A surface O atom (bonded to 2 Al, and to Hf of the adsorbate; level with the adsorbate-free surface's top heavy atom; one of 3 alike) beside the adsorbed product of the step O-H* + (O)2HfCl2* → (O)3HfCl* + HCl (earlier: HfCl4 binds at O-H and loses Cl as HCl, then the grafted group loses Cl as HCl to another O-H) on hydroxylated α-Al2O3(0001) termination with 15.3 μ-OH/nm² (areal coverage of 0.73 per square nanometer) was studied in r²SCAN+rVV10 (remark: the product may have lower forms), where its shortest O–Al bond length equals 1.82 Å, its longest O–Al bond length equals 1.92 Å and its interatomic distance of the O-Hf bond (substrate to adsorbate) equals 1.91 Å.